First-principles data

With r2SCAN, we obtain for Au2Ag3Mg in R32 a bulk resistivity times mean free path along the axis where the product is largest of 11.5 ×10⁻¹⁶ Ω m². Calculations on Rh2ZrIn in I4/mmm with r2SCAN yield a bulk resistivity times mean free path along the axis where the product is largest of 79.5 ×10⁻¹⁶ Ω m². Calculations on In2Ag2Sc2La in R-3m with r2SCAN yield a bulk resistivity times mean free path along the axis where the product is largest of 41.5 ×10⁻¹⁶ Ω m². Calculations on Pt2FeSc in P4/mmm with r2SCAN yield a bulk resistivity times mean free path along the axis where the product is largest of 32.3 ×10⁻¹⁶ Ω m². Calculations on Tc2Ba3LiO9 in P-3m1 with r2SCAN yield a bulk resistivity times mean free path along the axis where the product is largest of 81.6 ×10⁻¹⁶ Ω m². With r2SCAN, we obtain for Al2Sc2Y in P4/mbm a bulk resistivity times mean free path along the axis where the product is largest of 25.3 ×10⁻¹⁶ Ω m². With r2SCAN, we obtain for orthorhombic AlPdHo a bulk resistivity times mean free path along the axis where the product is largest of 26.8 ×10⁻¹⁶ Ω m². With r2SCAN, we obtain for Al2GaY in Cmcm a bulk resistivity times mean free path along the axis where the product is largest of 16.8 ×10⁻¹⁶ Ω m². With r2SCAN, we obtain for Ca2MgRh2Sn3 in Cm a bulk resistivity times mean free path along the axis where the product is largest of 26.4 ×10⁻¹⁶ Ω m². With r2SCAN, we obtain for Hf5ZrN5 in C2/m a bulk resistivity times mean free path along the axis where the product is largest of 20.1 ×10⁻¹⁶ Ω m². With r2SCAN, we obtain for Rh5Mg2B4 in Fmmm a bulk resistivity times mean free path along the axis where the product is largest of 21.7 ×10⁻¹⁶ Ω m². Calculations on AgPt2W in P4/mmm with r2SCAN yield a bulk resistivity times mean free path along the axis where the product is largest of 11.4 ×10⁻¹⁶ Ω m². Calculations on Mn2La2C3 in C2/m with r2SCAN yield a bulk resistivity times mean free path along the axis where the product is largest of 42.5 ×10⁻¹⁶ Ω m². Calculations on Al2ZnPd8 in Immm with r2SCAN yield a bulk resistivity times mean free path along the axis where the product is largest of 18.4 ×10⁻¹⁶ Ω m². With r2SCAN, we obtain for Ir3Ni2Co3 in C2/m a bulk resistivity times mean free path along the axis where the product is largest of 10.6 ×10⁻¹⁶ Ω m² and a spin polarisation of the current of 13 %. With r2SCAN, we obtain for Pt5InSn in P4/mmm a bulk resistivity times mean free path along the axis where the product is largest of 18.6 ×10⁻¹⁶ Ω m².